First-principles data

LAK run on Sc5AgS8 (F-43m), biaxial ε∥ = +1%, (111) plane finished: calculated band gap = 1.89 eV
HSE06+BSE run on PbSnO3 (R-3) finished: median energy of the optical transitions = 5.850 eV
r2SCAN meta-GGA run on SrCaFeSnO6 (F-43m) finished: magnetic moment = 0.40 μB/atom
SevenNet-l3i5 (machine-learned potential) run on Na3Mg4Y (P4/mmm) finished: shear modulus (Hill average) = 6.53 GPa, Young's modulus (Hill average) = 17.58 GPa, elastic constant C11 = 28.74 GPa, elastic constant C12 = 12.06 GPa, elastic constant C13 = 15.15 GPa, elastic constant C33 = 29.60 GPa
r2SCAN meta-GGA run on ordered TaNiAl0.5In0.5 (P-4m2), lattice parameters set to Ta2Pt2AlIn values finished: elastic constant C33 = 169.9 GPa, elastic constant C44 = 60.74 GPa, Poisson's ratio (Hill average) = 0.194, longitudinal speed of sound in a polycrystal = 4.325 km/s, transverse speed of sound in a polycrystal = 2.664 km/s, elastic Debye temperature = 326.9 K
r2SCAN meta-GGA run on SrPbCu4O6 (C2/m), ε_[100] = -4.5%, uniaxial finished: energy relative to the unstrained cell = 19.92 meV/atom, uniaxial stress, positive in tension = -10.82 GPa
HSE06 hybrid DFT run on W3MoO12 (I4mm), at 3 GPa finished: calculated smallest direct gap = 1.496 eV
r2SCAN meta-GGA run on gamma-PbGe4O9, +3.6% strain along [100], no Poisson relaxation finished: mean distance to the nearest neighbour = 1.815 Å, shortest distance from Ge to its first shell of neighbours = 1.742 Å, longest distance from Ge to its first shell of neighbours = 1.971 Å
DFT (PBEsol) run on YFe2C2 (I4/mmm) finished: formation energy = -0.35 eV/atom
SevenNet-0 (machine-learned potential) run on TlGaF6 (R-3) finished: volume = 14.7 Å³/atom
PET-MAD-S 1.6 (machine-learned potential) run on K4Na2SbBi (P-6m2), -3.6% strain along [1-100], no Poisson relaxation finished: energy relative to the unstrained cell = 5.053 meV/atom, uniaxial stress, positive in tension = -1.202 GPa
RPA@r2SCAN run on Ca3Cu2O5 (Immm) finished: formation energy = -2.20 eV/atom
HSEsol run on MgAl2O4 (R3m) finished: calculated smallest direct gap = 6.745 eV
r2SCAN meta-GGA run on ordered HgSe0.8Te0.2 (P3m1), ε_[0001] = -1%, uniaxial finished: energy relative to the unstrained cell = 0.578 meV/atom, uniaxial stress, positive in tension = -0.574 GPa
GLLB-SC run on Si4H8N2S2 (C2/c) (remark: doubtful) finished: hole mass (harmonic mean over directions) = 5.334 m_e
PBEsol+DMFT run on MnB2SiO6 (R-3) finished: calculated band gap = 5.83 eV
DFT (PBEsol) run on Y5NiSe4 (I4/m), biaxial ε∥ = +1.6%, (001) plane finished: volume = 23.4 Å³/atom
r2SCAN meta-GGA run on HfZrTiN2 (Cm) finished: density of states within about 0.2 eV of the Fermi level = 0.389 states/eV per atom
BEEF-vdW run on Ba3Zn2Pb2Ge2 (Cm) finished: formation energy = -0.45 eV/atom
r2SCAN meta-GGA run on MgTiCl6 (P-3) finished: electron effective mass = 3.19 m_e
PET-OMat-S (machine-learned potential) run on Co4Pd4PtNi4 (I4/m) finished: volume = 12.7 Å³/atom
WC run on TaMn4Mo5 (P4/mmm) finished: density of states within about 0.2 eV of the Fermi level = 1.165 states/eV per atom, spin polarisation near the Fermi level = 52.50 %, largest spin moment on one atom = 1.701 μB
HSE06 hybrid DFT run on Cu2MnGeS4 (I-42m) finished: magnetic moment = 0.62 μB/atom
PET-OMAD-S (machine-learned potential) run on Ti4MoSi3 (Cmmm), P = 4 GPa finished: volume = 14.1 Å³/atom